Q: What does r2SCAN+rVV10 give for Zn2BeSe3 (P31) (substrate: Si(111))?
A: The misfit strain for the best simple lattice match to Si(111) is 0.8 %, the in-plane strain for the best match to the Si(111) substrate without symmetry breaking is 0.8 %, the misfit strain ε on Si(111) (optimal simple match with symmetry preserved) is 0.8 % and the minimum coincidence cell area A_min on Si(111) (misfit ≤ 2%) is 38 Å².